Pm-3m TiRu(100) grown on Cmce Ba<sub>2</sub>PdF<sub>6</sub>(100)
functional: r2SCAN+rVV10
shortest distance across: 1.93 Å
interface dipole: -0.862 eV

Fm-3m TbTe(100) grown on F-43m GaAs(110)
functional: r2SCAN+rVV10
shortest distance across: 2.76 Å
interface dipole: -0.985 eV

Pm-3m FeNi<sub>3</sub>(110) grown on Fm-3m MgO(100)
functional: r2SCAN+rVV10
shortest distance across: 2.15 Å
interface dipole: 1.54 eV

Pm-3m FeCo(110) on R-3m RbLuS2(10-14)
functional: r2SCAN+rVV10
shortest distance across: 2.39 Å
interface dipole: 2.37 eV

P63/mmc Cr2AlC(0001) on P63/mmc Co(0001)
functional: r2SCAN+rVV10
shortest distance across: 2.31 Å

Fd-3m LaNi<sub>2</sub>(111) grown on F-43m InSb(111)A
functional: r2SCAN+rVV10
shortest distance across: 2.46 Å
interface dipole: -1.24 eV

P4/mmm PdHg(110) on C2/m SrBi2O4(100)
functional: r2SCAN+rVV10
shortest distance across: 2.68 Å
interface dipole: 1.27 eV

P63/mmc Ti2GaC(0001) on P63mc BeO(0001)A
functional: r2SCAN+rVV10
shortest distance across: 2.04 Å
interface dipole: 0.135 eV